Simulation summary

formula, space group, method, remark, result, experimental value
AlB2-type Zn₂Sc, -, PBEsol, -, "elastic modulus C33 110.9 GPa; elastic modulus C44 53.27 GPa; intraband plasma frequency ωp (isotropic average) 5.627 eV; bare in-plane plasma frequency ωp,ab 4.905 eV; Drude plasma frequency for light polarized along c 6.846 eV; direction-averaged ρλ 9.105 10⁻¹⁶ Ω m²", -
tetragonal GaAuS₂, I4̄2m, PBEsol, -, elastic modulus C33 48.15 GPa; elastic modulus C44 2.05 GPa; largest normal-mode wavenumber at the simulation cell's Brillouin-zone center 379.4 cm⁻¹; polycrystalline Poisson's ratio ν (Hill average) 0.354, -
hexagonal HfLiNO, P6̄m2, PBEsol, doubtful: two programs disagree under PBEsol, elastic modulus C33 506.5 GPa, -
Hf4AlPC2, P-6m2, HSE06, -, elastic modulus C33 302.6 GPa; elastic modulus C44 135.9 GPa; polycrystalline Poisson's ratio ν (Hill average) 0.200; longitudinal sound speed in the polycrystalline material 5.577 km/s; transverse sound velocity vt of the polycrystalline aggregate 3.416 km/s; Debye temperature derived from elastic moduli 446.5 K, -
hexagonal Pd₆GeSi₂, P6̄2m, PBEsol, -, elastic modulus C33 195.7 GPa; elastic modulus C44 102.2 GPa; polycrystalline Poisson's ratio ν (Hill average) 0.387; longitudinal sound speed in the polycrystalline material 5.079 km/s; transverse sound velocity vt of the polycrystalline aggregate 2.184 km/s; Debye temperature derived from elastic moduli 303.5 K, -
TiNb5N6, R32, PBEsol, -, elastic modulus C33 806.9 GPa; elastic modulus C44 208.6 GPa; polycrystalline Poisson's ratio ν (Hill average) 0.236; longitudinal sound speed in the polycrystalline material 8.753 km/s; transverse sound velocity vt of the polycrystalline aggregate 5.144 km/s; Debye temperature derived from elastic moduli 776.3 K, -
tetragonal GaZnMg₂Ba, I4mm, PBEsol, -, "elastic modulus C33 50.60 GPa; elastic modulus C44 23.50 GPa; intraband plasma frequency ωp (isotropic average) 4.261 eV; bare in-plane plasma frequency ωp,ab 3.749 eV; Drude plasma frequency for light polarized along c 5.133 eV; direction-averaged ρλ 16.50 10⁻¹⁶ Ω m²", -
LaYCu2O4, P-3m1, PBEsol, -, elastic modulus C33 240.7 GPa; elastic modulus C44 11.23 GPa; polycrystalline Poisson's ratio ν (Hill average) 0.388, -
Sr2Cu2PAs, P-6m2, PBEsol, -, elastic modulus C33 92.79 GPa; elastic modulus C44 41.82 GPa; polycrystalline Poisson's ratio ν (Hill average) 0.226; longitudinal sound speed in the polycrystalline material 4.927 km/s; transverse sound velocity vt of the polycrystalline aggregate 2.932 km/s; Debye temperature derived from elastic moduli 351.0 K, -
tetragonal AlNi₂Ta, P4/mmm, HSE06, -, elastic modulus C33 292.6 GPa; elastic modulus C44 128.8 GPa; polycrystalline Poisson's ratio ν (Hill average) 0.320; longitudinal sound speed in the polycrystalline material 5.382 km/s; transverse sound velocity vt of the polycrystalline aggregate 2.768 km/s; Debye temperature derived from elastic moduli 394.3 K, "AlNi2Ta (Heusler, Fm-3m): Debye temperature = 299 K"
tetragonal Ir₂LiGe₂, I4/mmm, r²SCAN, -, elastic modulus C33 194.8 GPa; elastic modulus C44 9.36 GPa; polycrystalline Poisson's ratio ν (Hill average) 0.386, -
tetragonal NiRhYB₂C, I4̄m2, PBEsol, -, "elastic modulus C33 343.2 GPa; elastic modulus C44 55.97 GPa; intraband plasma frequency ωp (isotropic average) 3.705 eV; bare in-plane plasma frequency ωp,ab 3.506 eV; Drude plasma frequency for light polarized along c 4.074 eV; direction-averaged ρλ 20.41 10⁻¹⁶ Ω m²", -
tetragonal BSi₂Bi, I4̄2d, PBEsol, -, elastic modulus C33 125.8 GPa; elastic modulus C44 66.47 GPa; polycrystalline Poisson's ratio ν (Hill average) 0.263; longitudinal sound speed in the polycrystalline material 5.083 km/s; transverse sound velocity vt of the polycrystalline aggregate 2.881 km/s; Debye temperature derived from elastic moduli 356.6 K, -
tetragonal ZnGa₃Ir₄, P4/mmm, PBEsol, -, elastic modulus C33 361.6 GPa; elastic modulus C44 94.95 GPa; polycrystalline Poisson's ratio ν (Hill average) 0.327; longitudinal sound speed in the polycrystalline material 4.836 km/s; transverse sound velocity vt of the polycrystalline aggregate 2.450 km/s; Debye temperature derived from elastic moduli 342.3 K, -
Ti6InSn, P-6m2, PBEsol, -, elastic modulus C33 232.8 GPa; elastic modulus C44 30.66 GPa; polycrystalline Poisson's ratio ν (Hill average) 0.377; longitudinal sound speed in the polycrystalline material 5.164 km/s; transverse sound velocity vt of the polycrystalline aggregate 2.292 km/s; Debye temperature derived from elastic moduli 297.2 K, -
trigonal ordered Mg₀.₁₂₅Zn₀.₈₇₅S, P3m1, PBEsol, -, elastic modulus C33 138.6 GPa; elastic modulus C44 26.13 GPa; largest normal-mode wavenumber at the simulation cell's Brillouin-zone center 367.9 cm⁻¹; polycrystalline Poisson's ratio ν (Hill average) 0.320; longitudinal sound speed in the polycrystalline material 5.460 km/s; transverse sound velocity vt of the polycrystalline aggregate 2.810 km/s, -
VRh3Ga2, P4/mmm, PBEsol, -, elastic modulus C33 298.6 GPa; elastic modulus C44 121.0 GPa; polycrystalline Poisson's ratio ν (Hill average) 0.313; longitudinal sound speed in the polycrystalline material 5.893 km/s; transverse sound velocity vt of the polycrystalline aggregate 3.077 km/s; Debye temperature derived from elastic moduli 432.1 K, -
tetragonal ZnAu₂LaSi, I4̄m2, PBEsol, -, "elastic modulus C33 136.7 GPa; elastic modulus C44 40.45 GPa; intraband plasma frequency ωp (isotropic average) 4.704 eV; bare in-plane plasma frequency ωp,ab 5.055 eV; Drude plasma frequency for light polarized along c 3.909 eV; direction-averaged ρλ 15.10 10⁻¹⁶ Ω m²", -
tetragonal PdSrCl₄, I4/mcm, HSEsol, -, elastic modulus C33 72.79 GPa; elastic modulus C44 14.57 GPa; largest normal-mode wavenumber at the simulation cell's Brillouin-zone center 327.9 cm⁻¹; polycrystalline Poisson's ratio ν (Hill average) 0.331; longitudinal sound speed in the polycrystalline material 4.048 km/s; transverse sound velocity vt of the polycrystalline aggregate 2.036 km/s, -
CSi2, I-4m2, r²SCAN, -, elastic modulus C33 279.7 GPa; elastic modulus C44 144.7 GPa; polycrystalline Poisson's ratio ν (Hill average) 0.230; HV (empirical estimate) 15.51 GPa; longitudinal sound speed in the polycrystalline material 10.06 km/s; transverse sound velocity vt of the polycrystalline aggregate 5.955 km/s, -
rhombohedral NiRhSi₄, R3̄m, r²SCAN, -, elastic modulus C33 273.5 GPa; elastic modulus C44 49.70 GPa; polycrystalline Poisson's ratio ν (Hill average) 0.368; longitudinal sound speed in the polycrystalline material 6.621 km/s; transverse sound velocity vt of the polycrystalline aggregate 3.028 km/s; Debye temperature derived from elastic moduli 421.8 K, -
MgGeAs2, I-42d, PBEsol, -, elastic modulus C33 67.44 GPa; elastic modulus C44 36.26 GPa; polycrystalline Poisson's ratio ν (Hill average) 0.310; longitudinal sound speed in the polycrystalline material 4.661 km/s; transverse sound velocity vt of the polycrystalline aggregate 2.445 km/s; Debye temperature derived from elastic moduli 279.7 K, -
tetragonal ordered Hf₁.₅Ti₀.₅Rh, P4mm, HSE06, -, elastic modulus C33 212.8 GPa; elastic modulus C44 84.54 GPa; polycrystalline Poisson's ratio ν (Hill average) 0.303; longitudinal sound speed in the polycrystalline material 4.571 km/s; transverse sound velocity vt of the polycrystalline aggregate 2.429 km/s; Debye temperature derived from elastic moduli 309.6 K, -
LuTaAs2, P63/mmc, PBEsol, -, elastic modulus C33 199.2 GPa; elastic modulus C44 100.3 GPa; polycrystalline Poisson's ratio ν (Hill average) 0.266; longitudinal sound speed in the polycrystalline material 4.506 km/s; transverse sound velocity vt of the polycrystalline aggregate 2.544 km/s; Debye temperature derived from elastic moduli 313.8 K, -
tetragonal Al₃CuRh₂, P4/mmm, PBEsol, -, "elastic modulus C33 250.9 GPa; elastic modulus C44 117.9 GPa; intraband plasma frequency ωp (isotropic average) 4.835 eV; bare in-plane plasma frequency ωp,ab 4.655 eV; Drude plasma frequency for light polarized along c 5.176 eV; direction-averaged ρλ 16.25 10⁻¹⁶ Ω m²", -
La3AuN3, P4/mmm, PBEsol, -, elastic modulus C33 308.7 GPa; elastic modulus C44 54.97 GPa; polycrystalline Poisson's ratio ν (Hill average) 0.280; longitudinal sound speed in the polycrystalline material 5.028 km/s; transverse sound velocity vt of the polycrystalline aggregate 2.781 km/s; Debye temperature derived from elastic moduli 352.6 K, -
hexagonal Ti₂ZrN₃, P6̄m2, PBEsol, -, elastic modulus C33 605.3 GPa; elastic modulus C44 93.25 GPa; polycrystalline Poisson's ratio ν (Hill average) 0.276; longitudinal sound speed in the polycrystalline material 8.704 km/s; transverse sound velocity vt of the polycrystalline aggregate 4.841 km/s; Debye temperature derived from elastic moduli 741.7 K, -
Ba2CN2F2, P-3m1, PBEsol, -, elastic modulus C33 90.28 GPa; elastic modulus C44 3.59 GPa; polycrystalline Poisson's ratio ν (Hill average) 0.410, -
tetragonal Ru₂BaGeAs, I4mm, PBEsol, -, "elastic modulus C33 76.17 GPa; elastic modulus C44 54.82 GPa; intraband plasma frequency ωp (isotropic average) 3.503 eV; bare in-plane plasma frequency ωp,ab 3.000 eV; Drude plasma frequency for light polarized along c 4.337 eV; direction-averaged ρλ 19.91 10⁻¹⁶ Ω m²", -
tetragonal CuFeS, P4/nmm, HSE06, -, elastic modulus C33 29.08 GPa; elastic modulus C44 4.42 GPa; polycrystalline Poisson's ratio ν (Hill average) 0.253, -
tetragonal Al₂Mo₅V, P4̄m2, PBEsol, -, elastic modulus C33 434.1 GPa; elastic modulus C44 111.7 GPa; polycrystalline Poisson's ratio ν (Hill average) 0.267; longitudinal sound speed in the polycrystalline material 6.951 km/s; transverse sound velocity vt of the polycrystalline aggregate 3.919 km/s; Debye temperature derived from elastic moduli 530.5 K, -
La2YGa, P4/mmm, PBEsol, -, "elastic modulus C33 84.88 GPa; elastic modulus C44 36.89 GPa; intraband plasma frequency ωp (isotropic average) 4.001 eV; bare in-plane plasma frequency ωp,ab 4.032 eV; Drude plasma frequency for light polarized along c 3.940 eV; direction-averaged ρλ 12.45 10⁻¹⁶ Ω m²", -